DFT results

Y4Te3Se3S (C2) / LDA (remark: doubtful: it includes the strain energy of another functional's geometry) / energy of mixing ΔE_mix (reference states: Y4Te3S4 and Y4Te3Se4, both in space group C2/m) 7.069 meV per atom